Calculated properties

## monoclinic LaYbH$_2$O$_4$ in Pm, #6
r2SCAN results
avg. distance from Yb to its 7 NNs: 2.319 angstrom
avg. distance from La to its 7 NNs: 2.463 angstrom